First-principles data

the H2S adsorption complex on clean Cu(100) (non-dissociative adsorption, θ = 0.99 nm⁻²) was studied in RPBE, where its shortest bond from adsorbate S to surface Cu equals 2.50 Å. Within detailed balance with unit sticking on r2SCAN+rVV10//rev-vdW-DF2, NH3 adsorbed on the Si-terminated CoSi2(111) surface (remark: the same calculation in rev-vdW-DF2 missed its lab check on binding energies) is found to have a log10 of the desorption rate constant in s⁻¹ (200 °C) of 5.0, a log10 of the desorption rate constant in s⁻¹ (300 °C) of 6.8 and a log10 of the desorption rate constant in s⁻¹ (400 °C) of 8.0. Within HSE06-D3(BJ)//r2SCAN+rVV10, the reaction La* + TMEDA(g) → La(TMEDA)* (TMEDA = tetramethylethylenediamine) at a top La atom (originally bonded to 9 F) on (0001) LaF3 surface (1.33 nm^2 surface supercell) (remark: not checked against measurements) is found to have a reaction energy of the ligand's uptake of -1.42 eV. Within ωB97M-V without VV10//ωB97X-D3(BJ), gaseous InO2 (name: indium dioxide) is found to have a dipole moment of 2.93 D. F-doped stepped Mo(321) (one dopant atom on the Mo site 0.7 Å below the surface) (F moves off-site on relaxation) was studied in rev-vdW-DF2 (remark: this method missed its lab check on pure metals; metastable, as the impurity lies lower away from the site), where its substitution energy (F taken from gaseous HF minus ½ H2, Mo returned to solid Mo) equals 0.06 eV and its segregation energy (from the like site 4.0 Å deep, negative if this site is favored) equals -3.60 eV. Within r2SCAN with semicore states, an O atom (bonded to 3 Ga at 1.81 to 2.18 Å) in amorphous Ga-Zn oxide (Ga:Zn = 5:1) (defect-free, quenched sample 2) (remark: such values missed their lab check; a learned potential made the glass) is found to have a quadrupole coupling C_Q of ¹⁷O of -4.75 MHz. a freestanding (001)-oriented Hf0.5Zr0.5O2 thin film 6 cation layers thick, cut from the ferroelectric orthorhombic Pca2_1 phase (polar c axis, alternating Hf and Zr planes, 1×2 supercell, 1 OH⁻ adsorbed on the positive surface and 1 H⁺ on the negative surface per 53 Å² cell) was studied in r2SCAN+rVV10 (remark: not checked against measurements), where its polar displacement in the film's middle as a share of the bulk's (along the bulk's direction) equals 58 %, its polar displacement of the cations relative to the anions in the film's middle (in-plane magnitude) equals 0.013 Å and its polar displacement of the cations relative to the anions in the film's middle (toward the positive face) equals 0.169 Å. Zn_Sr in cubic SrTiO3 was studied in DD-RSH-CAM, where its distance from the Zn atom to its nearest neighbour, O (charge +2) equals 2.00 Å, its displacement of the Zn atom from the lattice site (charge +2) equals 0.83 Å, its distance from the Zn atom to its nearest neighbour, O (charge 0) equals 2.05 Å and its displacement of the Zn atom from the lattice site (charge 0) equals 0.91 Å. Within LAK with a full core hole on r2SCAN geometries, an O atom (neighbours Ga at 1.89 Å (which has 4 O), In at 2.05 Å (4 O), In at 2.10 Å (5 O); 2.53 Å from the defect) at an O vacancy (charge +2; the missing O was bonded to 3 In and 1 Ga; nearest metals In at 2.2 Å, Ga at 2.3 Å, In at 2.5 Å, In at 2.6 Å and Ga at 3.8 Å) in amorphous In-Ga oxide (In:Ga = 1:1) (1 eV broadening, energy scale calibrated to ZnO's measured peak) (remark: such values missed their lab check; a learned potential made the glass) is found to have an onset of the O K-edge absorption (where the cross-section reaches 0.25 Mb) of 531.90 eV, a centroid of the O K-edge absorption (over 528 to 548 eV) of 538.39 eV, a peak energy of the O K-edge absorption (1st of 4 peaks) of 533.2 eV, a peak energy of the O K-edge absorption (2nd of 4 peaks) of 535.3 eV, a peak energy of the O K-edge absorption (3rd of 4 peaks) of 537.7 eV and a peak energy of the O K-edge absorption (4th of 4 peaks) of 544.0 eV. Within ωB97M(2)//PBE0-D3(BJ), the gas-phase reaction Ta(nPr)F4 → TaHF4 + propene (remark: not checked against measurements; the saddle lies below the separated products) is found to have an activation enthalpy at 298 K (one step) of 125.6 kJ/mol. Hf in place of one Nb atom 4.1 Å below the Si-terminated NbSi2(10-12) surface was studied in rev-vdW-DF2, where its height of Hf above the clean surface's top atoms equals -4.12 Å, its displacement of Hf from the lattice site equals 0.03 Å, its distance from Hf to the nearest Si equals 2.65 Å, its distance from Hf to the nearest Nb equals 3.19 Å, its Bader charge of Hf equals 1.20 e and its largest displacement of a host atom equals 0.05 Å. Within B2GP-PLYP-D3(BJ)//ωB97X-D3(BJ), the gas-phase dissociative ionization e⁻ + CuH(hfac) → Cu(hfac) + H⁺ + 2 e⁻ (hfac: hexafluoroacetylacetonato) (remark: not checked against measurements) is found to have a thermochemical threshold energy at 0 K of 14.62 eV. an O vacancy near the interface of amorphous SiO2 on amorphous InGaZnO4 (model 2) (1.2 Å into the amorphous InGaZnO4 from interface 1, total charge +1, reaction: H in the O vacancy → the vacancy + H on a nearby anion) was studied in r2SCAN + harmonic transition-state theory (remark: one path at one site in one model; only H's modes are counted; no tunnelling; not checked against measurements), where its kinetic isotope effect on the forward rate, hydrogen over deuterium (at 125 °C) equals 1.8 and its kinetic isotope effect on the forward rate, hydrogen over deuterium (at 400 °C) equals 1.6. A Ga atom (bonded to 4 O; 3.03 Å from the defect) at interstitial H (charge -1; as a hydroxyl; nearest metals In at 2.6 Å, In at 2.8 Å, In at 2.9 Å, Ga at 3.0 Å and In at 3.1 Å) in amorphous mixed oxide of indium, gallium and zinc in the atomic proportions 2:2:1 was studied in DFT-r2SCAN (remark: not checked against measurements; a learned potential made the glass; the structure isn't a minimum in HSE06; metals trap two of the electrons, and in HSE06 such forms are almost never as stable as charge +1; includes a lasting rearrangement of the glass; without the cell's charged background, about 0.2 eV higher per unit of positive charge; with the core hole its sign may differ), where its initial-state Ga 1s binding-energy shift (relative to its element's mean in the defect-free film) equals -0.24 eV and its initial-state Ga 1s binding-energy shift (relative to the same atom without the defect) equals -0.33 eV. Within DFT-r2SCAN, zinc- and zirconium-codoped wurtzite GaN, with 12.5% and 12.5% of cation sites occupied, respectively (zero stress, single Ga36Zn6Zr6N48 SQS, homogeneous polarization switching via the nonpolar h-BN-like phase) (remark: not checked against measurements) is found to have a switching barrier of 317.5 meV per formula unit, an energy of the reversed state relative to the start, with the dopants left in place of -3.8 meV per formula unit and a spontaneous polarization (half the charge switched along c) of 123.1 μC/cm². an O vacancy near the interface of amorphous Al2O3 on amorphous SiO2 (3.0 Å into the amorphous SiO2 from interface 2, at a site bonded to 2 Si) was studied in TASK (remark: one site in one model; shallow levels aren't counted), where its stable charge with the Fermi level at the VBM of amorphous Al2O3 equals 2 e and its stable charge with the Fermi level at the CBM of amorphous Al2O3 equals 0.00 e.